Compound & Symmetry & Functional & Remark & Result \\
\hline
Heusler FeCo2Ge & Fm-3m & r2SCAN & - & ⟨vF⟩ 9.886 10⁵ m/s; maximum spin magnetic moment on a single atom 3.094 μB \\
Bi2RuFeO6 & Pmm2 & r2SCAN & doubtful & DOS near EF (about ±0.2 eV) 0.349 states/eV per atom; spin polarisation near the Fermi level -63.91 %; maximum spin magnetic moment on a single atom 3.770 μB \\